## β-Ga2O3 (space group C2/m), Mg on Ga's site next to N on O's site, charge 0, on the O site with 3 Ga at 1.84 to 1.94 Å and the Ga site with 6 O at 1.94 to 2.07 Å, atom: Ga with 3 O at 1.84 to 1.88 Å and 1 N at 1.93 Å, 1.9 Å from the defect
r2SCAN ΔSCF results
remark: such values missed their lab check, which had only other elements
Ga 2p binding energy shift with respect to the corresponding site in the pristine bulk: -0.01 eV
Ga 2p core-level binding energy shift relative to the average over Ga sites in the perfect crystal: 0.03 eV
Ga 2p BE shift due to initial-state effects, relative to the same lattice site in the pristine bulk: 0.13 eV
final-state contribution to the Ga 2p core-level shift relative to the same site in the perfect crystal: -0.14 eV

## amorphous In-Ga oxide (In:Ga = 1:2), Ga atom (neighbours O at 1.83, 1.89, 1.90 and 1.91 Å; H at 1.74 Å; nearest metal In at 2.90 Å; 1.74 Å from the defect) at interstitial H (charge -1; as H on metal; nearest metals Ga at 1.7 Å, In at 1.9 Å, In at 2.4 Å, Ga at 2.9 Å and Ga at 3.4 Å)
HSE06 ΔSCF on r2SCAN geometries results
remark: not checked against measurements; a learned potential made the glass; usually not the lowest form at this charge; without the cell's charged background, about 0.2 eV higher per unit of positive charge
gallium 2p core-level binding energy minus its mean value in the film without defects: -0.46 eV

## a-In-Ga-O (cation ratio In:Ga = 1:5), Ga atom (with a share of the trapped electrons; neighbours O at 1.89, 1.89 and 1.94 Å; nearest metal Ga at 2.49 Å; 4.55 Å from the defect) at an O vacancy holding one H (charge -1; as H on metal; the missing O was bonded to 3 Ga; nearest metals Ga at 1.6 Å, Ga at 1.8 Å, Ga at 2.5 Å, Ga at 3.4 Å and Ga at 3.6 Å)
HSE06 ΔSCF on r2SCAN geometries results
remark: not checked against measurements; a learned potential made the glass; metals trap two of the electrons, and in HSE06 such forms are almost never as stable as charge +1; without the cell's charged background, about 0.2 eV higher per unit of positive charge
gallium 2p core-level binding energy minus its mean value in the film without defects: -0.53 eV

## a-Ga-Zn-O (cation ratio Ga:Zn = 2:1), Ga atom (neighbours O at 1.83, 1.86 and 1.87 Å; H at 1.57 Å; nearest metal Ga at 2.98 Å; 1.57 Å from the defect) at an O vacancy holding one H (charge -1; as H on metal; the missing O was bonded to 2 Ga and 1 Zn; nearest metals Ga at 1.7 Å, Zn at 2.0 Å, Ga at 2.5 Å, Zn at 3.0 Å and Ga at 3.1 Å)
HSE06 ΔSCF on r2SCAN geometries results
remark: not checked against measurements; a learned potential made the glass; metals trap two of the electrons; without the cell's charged background, about 0.2 eV higher per unit of positive charge
gallium 2p core-level binding energy minus its mean value in the film without defects: -0.11 eV

## a-InGaZnO (In:Ga:Zn = 1:2:1), Ga atom (neighbours O at 1.83, 1.92, 1.94 and 1.99 Å; H at 1.70 Å; nearest metal Ga at 2.97 Å; 1.7 Å from the defect) at an O vacancy holding two H (charge 0; as two H on metals; the missing O was bonded to 2 In, 1 Ga and 1 Zn; nearest metals Zn at 2.1 Å, In at 2.2 Å, Ga at 2.3 Å, In at 2.4 Å and In at 3.3 Å)
r2SCAN ΔSCF results
remark: not checked against measurements; a learned potential made the glass
gallium 2p core-level binding energy minus its mean value in the film without defects: -0.37 eV

## a-Ga-Zn-O (cation ratio Ga:Zn = 1:5), Ga atom (with a share of the trapped electrons; neighbours O at 1.83, 1.88 and 1.97 Å; nearest metal Ga at 2.42 Å; 1.53 Å from the defect) at an O vacancy (charge 0; the missing O was bonded to 2 Ga and 1 Zn; nearest metals Ga at 1.3 Å, Ga at 1.5 Å, Zn at 2.6 Å, Zn at 3.1 Å and Zn at 3.1 Å)
HSE06 ΔSCF on r2SCAN geometries results
remark: not checked against measurements; a learned potential made the glass
gallium 2p core-level binding energy minus its mean value in the film without defects: -0.54 eV

## a-Ga-Zn-O (cation ratio Ga:Zn = 1:1), Ga atom (neighbours O at 1.83, 1.85, 1.86 and 1.98 Å; nearest metal Zn at 3.01 Å; 3.7 Å from the defect) at interstitial H (charge +1; as a hydroxyl; nearest metals Ga at 2.4 Å, Zn at 2.4 Å, Ga at 3.0 Å, Zn at 3.1 Å and Zn at 3.5 Å)
r2SCAN ΔSCF results
remark: not checked against measurements; a learned potential made the glass; without the cell's charged background, about 0.2 eV higher per unit of positive charge
gallium 2p core-level binding energy minus its mean value in the film without defects: 0.27 eV

## a-Ga-Zn-O (cation ratio Ga:Zn = 1:2), Ga atom (neighbours O at 1.81, 1.84, 1.89 and 1.96 Å; nearest metal Zn at 2.78 Å; 2.93 Å from the defect) at interstitial H (charge +1; as a hydroxyl; nearest metals Ga at 2.4 Å, Zn at 2.5 Å, Zn at 2.6 Å, Zn at 2.8 Å and Ga at 2.9 Å)
HSE06 ΔSCF on r2SCAN geometries results
remark: not checked against measurements; a learned potential made the glass; includes a lasting rearrangement of the glass; without the cell's charged background, about 0.2 eV higher per unit of positive charge
gallium 2p core-level binding energy minus its mean value in the film without defects: 0.55 eV

## amorphous Ga-Zn oxide (Ga:Zn = 5:1), Ga atom (with a share of the trapped electrons; neighbours O at 1.84, 1.91 and 1.97 Å; nearest metal Ga at 2.48 Å; 2.69 Å from the defect) at interstitial H (charge -1; as a hydroxyl; nearest metals Ga at 2.4 Å, Ga at 2.5 Å, Ga at 2.5 Å, Ga at 2.7 Å and Ga at 2.9 Å)
HSE06 ΔSCF on r2SCAN geometries results
remark: not checked against measurements; a learned potential made the glass; metals trap two of the electrons; includes a lasting rearrangement of the glass; without the cell's charged background, about 0.2 eV higher per unit of positive charge
gallium 2p core-level binding energy minus its mean value in the film without defects: -0.26 eV

## a-In-Ga-O (cation ratio In:Ga = 3:1), Ga atom (neighbours O at 1.86, 1.88, 1.90, 2.00 and 2.15 Å; nearest metal Ga at 2.96 Å; 2.19 Å from the defect) at an O vacancy (charge +2; the missing O was bonded to 3 In and 1 Ga; nearest metals In at 2.0 Å, In at 2.0 Å, Ga at 2.2 Å, In at 2.6 Å and Ga at 3.7 Å)
LAK ΔSCF on r2SCAN geometries results
remark: not checked against measurements; a learned potential made the glass; without the cell's charged background, about 0.2 eV higher per unit of positive charge
gallium 2p core-level binding energy minus its mean value in the film without defects: 0.09 eV

## a-InGaZnO (In:Ga:Zn = 2:3:1), Ga atom (with a share of the trapped electrons; neighbours O at 1.83, 1.91 and 1.94 Å; nearest metal Ga at 2.43 Å; 2.36 Å from the defect) at an O vacancy holding one H (charge -1; as H on metal; the missing O was bonded to 2 In and 1 Ga; nearest metals In at 1.6 Å, Ga at 2.4 Å, In at 2.4 Å, Ga at 2.8 Å and Zn at 3.1 Å)
LAK ΔSCF on r2SCAN geometries results
remark: not checked against measurements; a learned potential made the glass; metals trap two of the electrons, and in HSE06 such forms are almost never as stable as charge +1; without the cell's charged background, about 0.2 eV higher per unit of positive charge
gallium 2p core-level binding energy minus its mean value in the film without defects: -0.39 eV

## amorphous In-Ga-Zn oxide (In:Ga:Zn = 1:4:1), Ga atom (neighbours O at 1.92, 1.94, 1.97, 2.00, 2.03 and 2.26 Å; nearest metal Ga at 2.74 Å), defect-free, quenched sample 8
LAK ΔSCF on r2SCAN geometries results
remark: not checked against measurements; a learned potential made the glass
gallium 2p core-level binding energy minus its mean value in the film without defects: -0.06 eV